Simulation summary

1. Rh₂MgB₂ in Fddd: DFT-r2SCAN mean interband ε2 from 800 to 2500 nm 26
2. TiCrN in P4/nmm: DFT-r2SCAN mean interband ε2 from 800 to 2500 nm 29
3. Ga₃La₂Si in P6̄m2: DFT-r2SCAN mean interband ε2 from 800 to 2500 nm 16
4. ScLa₃Ba₃Te₈ in R3̄m: r2SCAN+rVV10 mean interband ε2 from 800 to 2500 nm 1.5
5. CoNbB₂ in Pnma: DFT-r2SCAN mean interband ε2 from 800 to 2500 nm 44
6. GaBa in Pnma: DFT-r2SCAN mean interband ε2 from 800 to 2500 nm 18
7. Al₅AgLa in P4/mmm: DFT-r2SCAN mean interband ε2 from 800 to 2500 nm 35
8. Ga₂RuHf₆ in P6̄2m: DFT-r2SCAN mean interband ε2 from 800 to 2500 nm 36
9. Cu₃Ti₂ in P4/nmm: DFT-r2SCAN mean interband ε2 from 800 to 2500 nm 28
10. Y6SnSe5 in C2/m: r2SCAN+rVV10 mean interband ε2 from 800 to 2500 nm 7.0
11. AlZnAg₂Mg in P3m1: DFT-r2SCAN mean interband ε2 from 800 to 2500 nm 13
12. U₂PH₂S in P3̄m1: DFT-r2SCAN mean interband ε2 from 800 to 2500 nm 13
13. AlMn₂ in I4/mmm: DFT-r2SCAN mean interband ε2 from 800 to 2500 nm 29
14. GaPt₃Sr₄ in Pmm2: DFT-r2SCAN mean interband ε2 from 800 to 2500 nm 20
15. Sc₄C₂BiS in P6̄m2: DFT-r2SCAN mean interband ε2 from 800 to 2500 nm 16
16. Au₈Pd₆Mg in R3̄: DFT-r2SCAN mean interband ε2 from 800 to 2500 nm 32
17. Ag₂IrBa₄ in C2/m: DFT-r2SCAN mean interband ε2 from 800 to 2500 nm 21
18. BaPtGeSi2 in I4mm: DFT-r2SCAN mean interband ε2 from 800 to 2500 nm 35
19. ZnPtTa in P6̄2m: DFT-r2SCAN mean interband ε2 from 800 to 2500 nm 30
20. Al₈RhY₂ in P4/mmm: DFT-r2SCAN mean interband ε2 from 800 to 2500 nm 25
21. ZnY₂Si₂ in P4/mbm: DFT-r2SCAN mean interband ε2 from 800 to 2500 nm 25
22. PdCu5 in C2/m: DFT-r2SCAN mean interband ε2 from 800 to 2500 nm 20
23. HfRu4Sn3 in I4/mmm: DFT-r2SCAN mean interband ε2 from 800 to 2500 nm 20
24. Y2Ir3Si in P63/mmc: DFT-r2SCAN mean interband ε2 from 800 to 2500 nm 39